{"formula": "antifluorite Mg₂Ge", "xc": "DFT (r2SCAN)", "atomic volume [Å^3/atom]": 21.4}